First-principles data

Sb at the Cu(111)/TiN(111) coincidence interface with Ti-terminated TiN (one solute atom per 0.66 nm², matched at 4:3 surface cells, rotated by 30°, TiN strained by -2.4% and -2.4%) was studied in DFT (r2SCAN) (remark: not checked against measurements; an idealized interface, with no sites tried inside the TiN; the conductor would break within itself first), where its fracture-surface segregation energy of a solute in Cu, from a bulk substitutional site to the Cu fracture surface, negative if bound equals -1.94 eV.

Substitutional bismuth on the aluminum site in α-aluminum oxide (net spin 1 μB at charge +1 and 0 μB at charge 0) was studied in DD-r2SCAN, where its offset ΔQ of the potential energy curve minima for charge states +1 and 0 equals 2.19 amu^½ Å and its maximum displacement of any atom between the q = +1 and q = 0 geometries equals 0.12 Å.

Within HSE06 on r2SCAN geometries, a Ga atom (neighbours O at 1.91, 1.97, 2.04, 2.09 and 2.34 Å; H at 1.65 Å; nearest metal Ga at 3.04 Å; 1.65 Å from the defect) at interstitial H (charge -1; as H on metal; nearest metals Ga at 1.7 Å, Ga at 1.9 Å, In at 3.3 Å, Ga at 3.4 Å and Ga at 3.4 Å) in amorphous indium gallium oxide with an atomic In:Ga ratio of 1:2 (remark: such values missed their lab check; a learned potential made the glass; usually not the lowest form at this charge) is found to have a ⁷¹Ga NMR quadrupolar coupling parameter C_Q of -27.6 MHz and an electric field gradient asymmetry parameter of 0.44.

RuCp2 adsorbed on β-Si3N4(0001) with 6.0 Cl and 6.0 NH per nm² (coverage 0.67 per nm², intact) was studied in rev-vdW-DF2//r2SCAN+rVV10 (remark: not checked against measurements), where its E_ad (negative values indicate attraction to the surface) equals -0.37 eV.